Relaxed structures from a DFT study of an O vacancy in amorphous In-Ga-Zn oxide (In:Ga:Zn = 1:4:1)

They can include metastable forms and reference structures, such as a clean host or a free molecule. Learned potentials proposed many of the starting structures, and made any amorphous part.

A periodic cell (Ga48In12O101Zn12, charge +2), relaxed in r2SCAN:
173
Lattice="12.821 0 0 0 12.821 0 0 0 12.821" pbc="T T T"
O 5.943 4.919 0.084
O 10.91 1.706 0.222
Ga 4.486 1.289 0.296
O 11.958 11.642 0.275
O 10.573 9.229 0.387
O 6.28 1.902 0.539
In 3.687 11.26 0.472
O 2.815 7.511 0.599
Ga 12.712 1.684 0.674
O 8.71 3.904 0.659
O 1.393 4.957 0.725
In 4.53 6.371 0.686
O 0.275 7.976 0.722
O 10.024 6.555 0.839
Ga 6.893 3.617 0.936
Zn 7.821 7.339 1.002
O 3.481 2.781 1.289
O 7.771 9.289 1.273
O 1.677 10.43 1.315
Ga 7.445 0.61 1.389
Ga 11.374 7.726 1.424
O 0.841 0.415 1.626
O 3.856 0.16 1.684
Ga 1.806 8.643 1.714
Ga 9.447 9.842 1.712
O 5.965 7.486 1.825
Ga 0.225 11.51 1.801
Ga 9.515 5.105 1.878
Zn 10.107 2.21 1.988
O 0.157 2.909 2.129
O 4.506 10.11 2.091
Ga 0.297 4.751 2.207
Ga 6.176 9.314 2.253
O 12.044 6.27 2.439
Zn 2.463 1.196 2.512
O 8.334 1.794 2.479
O 6.563 12.434 2.616
O 4.17 5.514 2.687
O 9.376 11.373 2.69
O 6.383 3.785 2.776
O 8.247 6.084 2.84
O 10.459 8.665 2.835
Zn 4.27 3.579 2.919
O 10.512 3.943 2.855
O 11.159 0.905 2.992
Zn 6.244 5.793 3.018
O 1.968 7.993 3.427
O 12.148 11.139 3.412
Ga 12.595 1.841 3.62
Zn 5.195 0.605 3.669
Ga 7.771 11.576 3.726
Ga 3.883 10.5 3.824
Ga 7.542 2.689 3.869
O 0.853 5.134 3.908
O 6.802 10.005 3.882
O 3.723 2.014 3.983
Ga 10.525 12.343 4.043
O 2.073 10.899 4.129
O 1.3 0.988 4.229
In 3.606 6.847 4.245
Ga 11.345 9.577 4.153
Ga 12.424 6.513 4.295
O 4.29 8.845 4.589
O 5.942 6.623 4.732
O 6.457 1.637 4.828
Ga 10.516 4.034 4.76
O 12.438 8.277 4.818
O 4.515 11.948 4.751
O 8.818 12.608 4.829
O 10.695 5.962 4.873
In 8.652 6.506 4.864
O 11.991 2.866 5.021
O 8.67 3.598 5.011
Ga 0.894 12.127 5.081
In 1.45 9.218 5.185
O 10.425 10.395 5.489
O 11.742 0.056 5.555
Ga 2.862 1.536 5.608
Zn 1.302 4.459 5.577
O 8.275 8.367 5.561
In 6.218 8.813 5.57
O 2.944 5.709 5.872
O 0.332 10.752 6.216
O 0.177 6.05 6.335
Zn 5.796 2.424 6.442
Ga 5.957 5.888 6.438
O 1.951 0.088 6.482
Ga 11.621 1.728 6.535
O 2.323 3.119 6.475
O 7.777 5.641 6.617
Ga 4.845 12.036 6.562
O 10.509 4.226 6.692
O 5.223 4.267 6.735
In 8.329 0.331 6.822
O 4.366 1.089 6.758
O 2.41 8.293 6.759
O 5.016 10.062 6.939
Ga 11.4 11.39 6.915
O 6.653 12.026 6.876
O 9.851 1.733 6.954
In 9.617 9.073 7.016
Ga 8.892 3.356 7.054
Ga 11.311 5.806 7.143
O 5.419 7.455 7.214
Ga 3.489 4.487 7.302
Ga 1.451 6.877 7.477
O 7.371 2.282 7.61
O 9.981 7.022 7.641
Ga 4.033 8.6 7.594
O 12.678 2.52 7.78
O 9.661 11.806 7.755
O 11.299 9.872 8.096
Ga 1.257 12.464 8.118
O 12.234 12.696 8.147
O 7.999 9.503 8.221
Ga 8.544 5.996 8.289
Zn 1.732 2.571 8.374
O 2.501 5.69 8.453
In 6.331 10.82 8.623
O 0.391 7.82 8.667
O 4.454 11.911 8.73
Zn 4.275 1.083 8.778
O 3.605 3.282 8.821
O 8.638 4.216 8.769
O 11.88 5.298 8.819
Ga 0.068 9.576 8.941
O 1.454 10.817 8.917
O 2.255 0.816 9.229
Ga 12.082 3.567 9.251
Ga 7.221 3.025 9.414
O 3.7 8.879 9.354
Ga 9.243 11.351 9.508
O 7.605 6.84 9.598
Ga 11.509 0.594 9.705
O 7.579 12.128 9.678
O 5.682 1.846 9.894
O 0.994 3.559 9.942
Ga 7.906 8.628 9.864
O 10.959 2.308 9.951
Zn 12.267 6.724 10.017
O 6.069 4.399 10.141
Ga 2.026 5.055 10.139
In 3.204 10.892 10.076
O 6.33 9.457 10.306
Ga 4.512 3.328 10.461
O 9.264 9.751 10.533
O 10.379 12.297 10.611
Ga 4.797 8.61 10.842
O 12.444 9.954 10.789
O 0.101 0.337 10.857
O 8.07 2.23 10.865
O 1.095 6.385 10.995
O 10.815 7.489 10.963
Ga 1.873 1.048 11.093
In 6.884 0.478 11.232
Ga 6.561 5.846 11.18
O 3.311 4.583 11.439
O 10.724 4.725 11.415
Ga 10.813 9.265 11.403
O 5.144 7 11.544
O 3.54 1.992 11.581
In 9.802 2.955 11.634
Ga 0.275 11.487 11.635
O 2.152 11.995 11.699
Ga 9.816 6.202 11.816
O 3.846 9.859 11.783
O 8.021 6.58 12.068
O 5.147 12.572 12.193
O 1.128 2.29 12.323
Zn 10.266 12.602 12.566
Ga 1.314 6.643 12.743
Ga 2.45 3.518 12.759
O 8.36 12.784 12.796

A periodic cell (Ga48In12O101Zn12, charge +2), relaxed in HSE06:
173
Lattice="12.821 0 0 0 12.821 0 0 0 12.821" pbc="T T T"
O 5.943 4.947 0.104
O 10.907 1.718 0.219
Ga 4.486 1.285 0.287
O 11.965 11.65 0.268
O 10.586 9.234 0.397
In 3.701 11.256 0.457
O 6.266 1.923 0.556
O 2.815 7.506 0.593
Ga 12.708 1.692 0.67
O 8.693 3.922 0.668
O 1.393 4.949 0.731
In 4.543 6.402 0.698
O 0.278 7.949 0.736
Ga 6.884 3.632 0.945
O 9.981 6.576 0.858
Zn 7.824 7.363 0.979
O 3.477 2.78 1.282
O 7.783 9.306 1.275
O 1.673 10.425 1.315
Ga 7.428 0.631 1.39
Ga 11.368 7.719 1.424
O 3.826 0.151 1.641
O 0.817 0.427 1.639
Ga 1.805 8.64 1.706
Ga 9.46 9.836 1.723
O 5.981 7.504 1.819
Ga 0.226 11.513 1.792
Ga 9.493 5.112 1.893
Zn 10.101 2.214 1.993
O 0.13 2.911 2.127
O 4.523 10.128 2.088
Ga 0.29 4.747 2.204
Ga 6.187 9.328 2.249
O 12.022 6.251 2.426
Zn 2.465 1.184 2.511
O 8.323 1.806 2.481
O 6.569 12.454 2.629
O 4.177 5.531 2.676
O 9.38 11.362 2.7
O 6.381 3.795 2.785
O 10.474 8.667 2.839
Zn 4.271 3.584 2.902
O 10.486 3.947 2.862
O 8.25 6.083 2.885
O 11.147 0.9 2.991
Zn 6.253 5.806 3.023
O 2.004 8.004 3.416
O 12.146 11.137 3.4
Ga 12.589 1.825 3.611
Zn 5.211 0.614 3.713
Ga 7.775 11.575 3.716
Ga 3.892 10.505 3.821
Ga 7.542 2.702 3.872
O 0.819 5.135 3.909
O 6.807 10.006 3.879
O 3.714 2.007 3.982
Ga 10.525 12.341 4.041
O 2.088 10.895 4.141
O 1.289 0.981 4.232
In 3.628 6.859 4.234
Ga 11.364 9.582 4.154
Ga 12.402 6.51 4.279
O 4.29 8.858 4.597
O 5.904 6.636 4.727
O 6.456 1.664 4.838
Ga 10.507 4.025 4.761
O 12.467 8.274 4.775
O 4.528 11.94 4.762
O 8.819 12.584 4.837
O 10.695 5.957 4.879
In 8.677 6.535 4.879
O 11.961 2.839 5.005
O 8.674 3.575 5.03
Ga 0.904 12.121 5.083
In 1.466 9.21 5.174
O 10.434 10.368 5.497
O 11.734 0.042 5.555
Ga 2.859 1.541 5.611
Zn 1.347 4.516 5.576
O 8.258 8.377 5.576
In 6.208 8.814 5.561
O 2.99 5.703 5.843
O 0.332 10.739 6.192
Ga 5.947 5.897 6.423
O 0.182 6.067 6.359
O 1.941 0.095 6.484
Ga 11.616 1.72 6.518
Zn 5.803 2.424 6.466
O 2.329 3.131 6.468
O 7.767 5.67 6.59
Ga 4.855 12.035 6.569
O 10.51 4.221 6.688
In 8.346 0.315 6.822
O 4.361 1.082 6.762
O 5.235 4.278 6.759
O 2.403 8.292 6.762
O 5.034 10.065 6.943
Ga 11.405 11.38 6.909
O 6.652 12.051 6.913
O 9.854 1.72 6.961
In 9.614 9.075 7.018
Ga 8.9 3.336 7.054
Ga 11.313 5.796 7.146
O 5.416 7.464 7.201
Ga 3.497 4.494 7.3
Ga 1.432 6.903 7.511
O 7.383 2.265 7.62
O 9.975 7.017 7.61
Ga 4.035 8.605 7.583
O 12.674 2.493 7.772
O 9.669 11.804 7.762
O 11.303 9.862 8.083
Ga 1.253 12.467 8.121
O 8.027 9.536 8.238
O 12.235 12.675 8.152
Ga 8.533 5.999 8.263
Zn 1.736 2.571 8.362
O 2.491 5.691 8.44
In 6.335 10.824 8.632
O 8.616 4.222 8.74
O 0.387 7.828 8.707
O 4.449 11.891 8.739
Zn 4.276 1.062 8.786
O 3.603 3.298 8.822
O 11.848 5.285 8.829
O 1.448 10.815 8.91
Ga 0.055 9.583 8.953
O 2.252 0.818 9.224
Ga 12.085 3.55 9.227
O 3.7 8.873 9.344
Ga 7.223 3.021 9.413
Ga 9.243 11.335 9.508
O 7.617 6.846 9.58
Ga 11.507 0.589 9.698
O 7.58 12.101 9.707
O 5.684 1.843 9.892
O 0.989 3.561 9.917
Ga 7.911 8.627 9.858
O 10.967 2.306 9.954
Zn 12.266 6.696 10.038
Ga 2.036 5.04 10.126
In 3.19 10.873 10.062
O 6.076 4.385 10.168
O 6.328 9.442 10.283
Ga 4.511 3.316 10.454
O 9.274 9.736 10.537
O 10.375 12.298 10.602
O 0.103 0.334 10.844
Ga 4.798 8.609 10.828
O 12.434 9.96 10.792
O 8.077 2.229 10.861
O 1.101 6.353 11.002
O 10.828 7.477 10.998
Ga 1.876 1.037 11.089
In 6.898 0.476 11.231
Ga 6.547 5.843 11.191
O 3.305 4.556 11.428
Ga 10.816 9.254 11.414
O 10.699 4.723 11.451
O 5.138 7.006 11.545
O 3.542 1.973 11.573
In 9.803 2.953 11.628
Ga 0.271 11.492 11.628
O 2.148 11.982 11.678
Ga 9.802 6.203 11.834
O 3.862 9.872 11.764
O 8.012 6.59 12.048
O 5.183 12.578 12.207
O 1.133 2.28 12.32
Zn 10.263 12.618 12.553
Ga 1.321 6.629 12.745
Ga 2.447 3.511 12.756
O 8.354 12.808 12.805
